DFT results

[optB88-vdW] LaYC2I2 (space group Cm), sheet, 1 layer: theoretical band gap = 0.00 eV
[PBE] orthorhombic GeSc₂SeTe₃ (space group Imm2), (100) surface plane, 5.8 Å film: theoretical band gap = 0.86 eV